DFT results

- monoclinic Ni<sub>11</sub>O<sub>12</sub> (space group C2): r2SCAN+U net magnetic moment μ 0.17 Bohr magnetons per atom
- hexagonal GaHg<sub>2</sub>Pt<sub>3</sub> (space group P6/mmm): r²SCAN net magnetic moment μ 0.00 Bohr magnetons per atom
- orthorhombic CsHf<sub>4</sub>Si<sub>6</sub>Te<sub>2</sub> (space group Cmmm): r2SCAN+rVV10 net magnetic moment μ 0.00 Bohr magnetons per atom
- orthorhombic Ir<sub>18</sub>Ni<sub>8</sub>Sn (space group Immm): r²SCAN net magnetic moment μ 0.00 Bohr magnetons per atom
- tetragonal CdCuGeLiS<sub>4</sub> (space group I-4): r²SCAN net magnetic moment μ 0.00 Bohr magnetons per atom
- rhombohedral Mo<sub>6</sub>O<sub>21</sub>Sc<sub>2</sub> (space group R-3): r²SCAN net magnetic moment μ 0.00 Bohr magnetons per atom
- CuSc2As (space group Cmcm): r²SCAN (remark: the magnetic order is undecided) net magnetic moment μ 0.07 Bohr magnetons per atom
- triclinic InMo<sub>8</sub>O<sub>16</sub>Rb (space group P-1): r²SCAN net magnetic moment μ 0.00 Bohr magnetons per atom
- Ba6AsH6I3 (space group R-3m): r²SCAN net magnetic moment μ 0.00 Bohr magnetons per atom
- monoclinic Nb<sub>3</sub>Se<sub>2</sub>Te<sub>4</sub> (space group C2/m): rev-vdW-DF2 net magnetic moment μ 0.00 Bohr magnetons per atom
- CdI2-type HfS<sub>2</sub>: r2SCAN+rVV10 net magnetic moment μ 0.00 Bohr magnetons per atom
- CuInZrS3 (space group Pnma): r²SCAN net magnetic moment μ 0.00 Bohr magnetons per atom
- orthorhombic MnO<sub>6</sub>Ti<sub>2</sub> (space group Fddd): r2SCAN+U net magnetic moment μ 0.00 Bohr magnetons per atom
- monoclinic Be<sub>4</sub>Mg<sub>3</sub>Te<sub>7</sub> (space group C2): r2SCAN+rVV10 net magnetic moment μ 0.00 Bohr magnetons per atom
- Ca2Cu6FePt7O24 (space group P-1): r2SCAN+U (remark: the magnetic order is undecided) net magnetic moment μ 0.02 Bohr magnetons per atom
- monoclinic Dy<sub>3</sub>Si<sub>4</sub>Sr (space group P2<sub>1</sub>/m): r²SCAN (remark: 4f moments left out) net magnetic moment μ 0.00 Bohr magnetons per atom